| crystal | symmetry | system | method | remark | result |
|---|---|---|---|---|---|
| a-HfO2 with a surface OH coverage of 6.7 per nm² | - | reaction [C4H10O3Si]H* + HfCp(NMe2)3 → [C4H10O3Si]Hf(C5H5)(NMe2)2* + HNMe2 (HfCp(NMe2)3 = (cyclopentadienyl)tris(dimethylamido)hafnium) at a full inhibitor layer of butyltrihydroxysilane (bound by Si(nBu)(OH)3 + OH* → SiC4H11O3* + H2O; 4.2 per nm²), less one molecule per cell,, 1.19 nm² of surface per supercell | r2SCAN+rVV10 | an unconfirmed saddle; one patch of a glass that a learned potential made; the reference layer relaxed to a lower form | d(H–N) of the reacting pair at the TS 1.28 Å; d(Hf–O) of the reacting pair at the TS 3.80 Å; d(O–H) of the reacting pair at the TS 1.23 Å; d(Hf–N) of the reacting pair at the TS 2.20 Å |
| alpha-quartz silicon(IV) oxide | P3221 | point defect Tc_Si, energetically preferred configuration in each charge state | DFT (r2SCAN) | the spin is unsure; the supercell may bias an open shell's anisotropy; not checked against measurements | algebraically smallest eigenvalue of P_ij, the elastic dipole tensor, in the 0 charge state (positive if the crystal expands) 1.4 eV; middle principal value of the elastic dipole tensor P_ij at q = 0 (positive = expands the crystal) 1.8 eV; largest principal value of the elastic dipole tensor in charge state 0 (positive for lattice expansion) 5.8 eV |